DFT results

Task: estimate the RPBE//rev-vdW-DF2 result for the reaction HI* → H* + I* on Mo(110) precovered with 6.2 I per nm² (1.12 nm² cell) (remark: the reactant is unbound in this method, so this means little).
Answer: activation barrier relative to the adsorbed reactant 0.13 eV

Task: estimate the r2SCAN+rVV10//rev-vdW-DF2 result for the reaction Ru(PhEt)(chd)* → Ru(cyclo[CH2CHCHCHCHCH])(PhEt)* + H* on Ru(0001) precovered with 5.0 H per nm² (1.59 nm² cell, PhEt: ethylbenzene, chd: 1,3-cyclohexadiene) (remark: the same calculation in rev-vdW-DF2 missed its lab check on clean surfaces' barriers; the search may have missed a lower arrangement of the layer).
Answer: activation barrier relative to the adsorbed reactant 1.33 eV and ETS(covered) − ETS(clean), both relative to the gas phase 0.08 eV